Computed values

Compound; Symmetry; System; Method; Remark; a_iso(¹¹⁹Sn) [MHz]; ¹¹⁹Sn dipolar hyperfine coupling T (A∥ = a_iso + 2T) [MHz]
rutile SnO2; P42/mnm; Al on Sn's site, charge +1, spin 1, about C1 symmetry, nucleus: Sn with 6 O at 2.06 to 2.09 Å, 3.68 Å from the atom with the most spin; r2SCAN on HSE06 geometries; the isotropic part lacks core polarization; 26.8; -0.25